Simulation summary

Crystal & Space group & Theory & Result \\
\hline
manganese sesquioxide (Mn$_{2}$O$_{3}$) & #43 & r2SCAN+rVV10 & magnetization M 0.00 μB per atom \\
AgFeBr4 & P-42c & r2SCAN+U+rVV10 & calculated minimum direct band gap 1.64 eV \\
Y2RuSi2 & C2/m & r²SCAN & largest atom-resolved magnetic moment 0.09 μB; magnetic polarization J 0.03 T; modulus of the electron spin polarization P(E$_{F}$) 45 %; ferromagnetic stabilization energy relative to the lowest competing magnetic order 6 meV per magnetic atom \\
La-Ir-Zn compound La$_{2}$Ir$_{2}$Zn & #15 & r²SCAN & ΔE$_{f}$ -0.73 eV/atom \\
sodium manganese copper arsenide (NaMn$_{2}$CuAs$_{2}$) & #109 & HSE06 & ΔE$_{f}$ -0.50 eV/atom \\
LiKSiF$_{6}$ & #186 & r2SCAN0 & calculated minimum direct band gap 11.59 eV; ρ$_{calc}$ 2.79 g/cm^3; signed distance to the hull of all other phases (positive above) 41 meV per atom \\
yttrium uranium sulfide (YU$_{2}$S$_{2}$) & #166 & r²SCAN & bulk modulus B$_{0}$ 131 GPa \\
Li3CuS2 & R3m & r²SCAN & atomic volume 14.7 Å^3/atom \\
EuTa2O6 & P4/mmm & PBE & largest atom-resolved magnetic moment 6.61 μB; magnetic polarization J 0.00 T; modulus of the electron spin polarization P(E$_{F}$) 0.0 %; ferromagnetic stabilization energy relative to the lowest competing magnetic order -4 meV per magnetic atom \\
Li-Pd-Zn compound LiPd$_{5}$Zn$_{4}$ & #123 & r²SCAN & ΔE$_{f}$ -0.57 eV/atom \\
sodium gold germanide (NaAuGe) & #62 & r²SCAN & magnetization M 0.00 μB per atom \\
ditantalum hydride (Ta$_{2}$H) & #146 & r²SCAN & atomic volume 12.9 Å^3/atom \\